Simulation summary

crystal, symmetry, system, method, remark, W_sep(with Ni) − W_sep(pure) per Ni atom for rigid cleavage [eV], peak tensile stress in unrelaxed cleavage [GPa], relative change in peak traction with respect to the pure crystal [%]
CoSi2, Fm-3m, "cleavage through a sheet of Ni on Co sites in the (111) plane, fluorite-type structure, 2.05 Ni per nm² or 1 per 4 primitive cells of the plane, neutral cell, cut between atomic planes 1.53 Å apart, with Si outermost on both sides", r²SCAN, not checked against measurements, -0.22, 30.4, -1.1